Computed values

With DFT-HSE06, we obtain for H interstitial near the amorphous ZrO₂/amorphous Al₂O₃ interface (amorphous Al₂O₃ layer, 4.7 Å away from interface 2, bonded to 1 oxygen when the charge is +1 and to 2 aluminum when it is -1) (remark: one site in one model; a metastable level; this method missed its lab check; includes rebonding) an energy of the vertical 0 → -1 charge transition level measured from the valence band edge of amorphous ZrO₂ of 5.22 eV, an E_relax after vertical transition (0 → -1) of 2.99 eV, an energy of the vertical -1 → 0 charge transition level measured from the valence band edge of amorphous ZrO₂ of 0.26 eV, an E_relax after vertical transition (-1 → 0) of 1.96 eV and a 1D configuration coordinate offset ΔQ, charge states 0/-1 of 6.6 amu^½ Å.